Crystal	System	Theory	Remark	Arrhenius-form activation energy for release of the gaseous product from the surface at 250 °C [eV]	log10 of the desorption rate constant of the gaseous product in s⁻¹ at 250 °C
methylated amorphous SiO2 with 2.8 × 10¹⁴ Si-CH3/cm² and 1.4 × 10¹⁴ OH/cm² (SiOCH model)	reaction OH* + HexSH → C6H13S* + H2O (HexSH = hexanethiol), 1.45 nm² supercell, gas pressure 10 Pa	transition-state theory on ωB97M-V//r²SCAN+rVV10	not checked against measurements; one patch of a glass that a learned potential made; the slab may have a lower form	0.23	12.2